First-principles data

- Co2PtTi [P42/mmc, tetragonal], H(i)^{0} defect, vs. pure elements, 32 atoms/cell: MACE-MPA-0 (machine-learned potential) defect formation energy 0.0 eV